DFT results

Within r2SCAN+rVV10, a free-standing 2D crystal of PbPTe3 (space group R-3) (thickness 1 layer) is found to have a ⟨d_NN⟩ of 2.576 Å, an out-of-plane distance between the outermost atoms of 3.745 Å and a cell parameter a of 7.413 Å. La2SeO6 (space group C2/c) was studied in GGA-PBEsol, where its m_e* equals 0.67 m₀. Within LDA, LaHg (space group P4/mmm) (ε_biaxial = +3%, strain plane (001)) is found to have a mean density of states in a window of roughly ±0.4 eV centred on E_F of 1.077 states/eV per atom. Within GGA-PBEsol, the (111) face of Si (silicon) (d_slab = 12.6 Å, hydrogen termination) is found to have an electron affinity of 3.9 eV. Neutral As on the Co site (AsCo) in CoAs2 (cobalt diarsenide) (space group P-1) (Co-rich limit, 36-atom supercell) was studied in SevenNet-l3i5 (machine-learned potential), where its E_form equals 2.3 eV. Within PW91, the (001) surface of rock-salt TiN (space group Fm-3m) (19.1 Å film) is found to have a mean density of states in a window of roughly ±0.2 eV centred on E_F of 0.419 states/eV per atom. The (110) face of alpha′-CoFe (slab thickness = 11.9 Å) was studied in GGA-PBEsol, where its ⟨d_NN⟩ equals 2.394 Å, its vertical distance between the film's topmost and bottommost nuclei equals 9.967 Å and its closest atom–atom distance equals 2.328 Å. Neutral N in an interstitial position (N_{i}) in AuAg (space group R-3m) (supercell size: 32 atoms) was studied in GGA-PBEsol (remark: doubtful), where its mean density of states in a window of roughly ±0.4 eV centred on E_F equals 0.320 states/eV per atom.